Crystal  Space group  Theory  Debye characteristic temperature from elastic data [K]
TiIr2In  P4/mmm  PBEsol  316.7